Calculated properties

According to r²SCAN, rhombohedral cuprous nitrate (R-3c, #167) has a maximum phonon frequency of 1354 cm^-1, a maximum ω_LO(Γ) of 1340 cm^-1, a phonon band centre of 470 cm^-1, a θ_D (from mean phonon frequency) of 902 K, a largest frequency gap in the phonon band structure of 312 cm^-1 and a zero-point energy of 87.5 meV atom⁻¹.

At the r²SCAN level, cubic Cr4GeS8 (F-43m, #216) (remark: may be too low, without LO-TO splitting) shows a maximum phonon frequency of 395 cm^-1.

According to r2SCAN+rVV10, monoclinic Sc2Tl2TeS6 (C2/m, #12) has a maximum phonon frequency of 350 cm^-1, a maximum ω_LO(Γ) of 350 cm^-1, a phonon band centre of 173 cm^-1, a θ_D (from mean phonon frequency) of 331 K, a largest frequency gap in the phonon band structure of 0 cm^-1 and a zero-point energy of 32.1 meV atom⁻¹.

According to r²SCAN, hexagonal InMg3 (P63/mmc, #194) has a maximum phonon frequency of 258 cm^-1, a phonon band centre of 156 cm^-1, a θ_D (from mean phonon frequency) of 299 K, a largest frequency gap in the phonon band structure of 0 cm^-1, a zero-point energy of 29.0 meV atom⁻¹ and a specific heat capacity at constant volume c_V (T = 298 K) of 0.504 J/(g K).

At the r²SCAN level, Al2Se3 (Cc) shows a maximum phonon frequency of 447 cm^-1, a maximum ω_LO(Γ) of 440 cm^-1, a phonon band centre of 210 cm^-1, a θ_D (from mean phonon frequency) of 403 K, a largest frequency gap in the phonon band structure of 75 cm^-1 and a zero-point energy of 39.0 meV atom⁻¹.

At the r²SCAN level, L12 Pd3Y (Pm-3m, #221) shows a maximum phonon frequency of 190 cm^-1, a phonon band centre of 127 cm^-1, a θ_D (from mean phonon frequency) of 244 K, a largest frequency gap in the phonon band structure of 0 cm^-1, a zero-point energy of 23.6 meV atom⁻¹ and a specific heat capacity at constant volume c_V (T = 298 K) of 0.236 J/(g K). When it is measured, the Debye temperature is 312 K (polycrystal, calorimetric, low-temperature specific heat).

According to r2SCAN+U, La3MoO6 (R-3) has a maximum phonon frequency of 589 cm^-1, a maximum ω_LO(Γ) of 566 cm^-1, a phonon band centre of 276 cm^-1, a θ_D (from mean phonon frequency) of 529 K, a largest frequency gap in the phonon band structure of 16 cm^-1 and a zero-point energy of 51.3 meV atom⁻¹.

According to r²SCAN, cubic PaBaO3 (Pm-3m, #221) (remark: has imaginary modes; may be too low, without LO-TO splitting) has a maximum phonon frequency of 735 cm^-1.

At the r²SCAN level, HfTa3C4 (Pm-3m) shows a maximum phonon frequency of 740 cm^-1, a phonon band centre of 368 cm^-1, a θ_D (from mean phonon frequency) of 706 K, a largest frequency gap in the phonon band structure of 317 cm^-1, a zero-point energy of 68.5 meV atom⁻¹ and a specific heat capacity at constant volume c_V (T = 298 K) of 0.193 J/(g K).

According to r²SCAN, Sr4PdO6 (R-3c) has a maximum phonon frequency of 566 cm^-1, a maximum ω_LO(Γ) of 566 cm^-1, a phonon band centre of 280 cm^-1, a θ_D (from mean phonon frequency) of 536 K, a largest frequency gap in the phonon band structure of 14 cm^-1 and a zero-point energy of 52.0 meV atom⁻¹.

At the r²SCAN level, cubic Hg3OCl4 (P213, #198) shows a maximum phonon frequency of 596 cm^-1, a maximum ω_LO(Γ) of 596 cm^-1, a phonon band centre of 157 cm^-1, a θ_D (from mean phonon frequency) of 301 K, a largest frequency gap in the phonon band structure of 238 cm^-1 and a zero-point energy of 29.1 meV atom⁻¹.

At the r2SCAN+rVV10 level, Ta2Sb2S7 (Imm2) shows a maximum phonon frequency of 404 cm^-1, a phonon band centre of 218 cm^-1, a θ_D (from mean phonon frequency) of 419 K, a largest frequency gap in the phonon band structure of 35 cm^-1, a zero-point energy of 40.6 meV atom⁻¹ and a specific heat capacity at constant volume c_V (T = 298 K) of 0.296 J/(g K).